1. K (Im-3m), (111) surface, 7.6 Å film: PBE E_surf 0.13 J m⁻² [experiment: K (Im-3m): mean surface energy 0.12 J/m²]
2. AgGaO2 (I-42d), (110) surface, 5.4 Å film: MACE-MPA-0 (machine-learned potential) E_surf 0.85 J m⁻²
3. rock-salt strontium sulfide, (001) slab, 14.8 Å thick film: PBE (remark: doubtful: it includes the strain energy of another functional's geometry) E_surf 0.35 J m⁻²
4. zinc-blende BP (F-43m), (110) surface, 20.8 Å film: AM05 (remark: doubtful: it includes the strain energy of another functional's geometry) E_surf 2.20 J m⁻²
5. α′-CoFe, (110) slab, 8.0 Å thick film: PBE E_surf 2.31 J m⁻²
6. SnPtTe4 (#74), (110) slab, 11.4 Å thick film: PET-MAD-S 1.6 (machine-learned potential) E_surf 0.32 J m⁻²
7. SrSi2 (strontium disilicide) (#213), (001) slab, 4.9 Å thick film: r²SCAN+D3(BJ) E_surf 1.04 J m⁻²
8. Li2ZnSi3 (P3m1), (11-20) surface, 4.1 Å film: optB86b-vdW (remark: doubtful: it includes the strain energy of another functional's geometry) E_surf 0.90 J m⁻²
9. Cu2InScO4 (#164), (11-20) slab, 8.3 Å thick film: MACE-MPA-0 (machine-learned potential) E_surf 0.92 J m⁻²
10. LaLuO3 (Pnma), (001) surface, 8.7 Å film: PET-OMat-S (machine-learned potential) E_surf 1.11 J m⁻²
11. InGaSb2 (#156), (11-20) slab, 11.1 Å thick film: PBE (remark: doubtful: it includes the strain energy of another functional's geometry) E_surf 0.33 J m⁻²
12. TiTaCN (R3m), (11-20) surface, 7.7 Å film: SevenNet-0 (machine-learned potential) E_surf 2.42 J m⁻²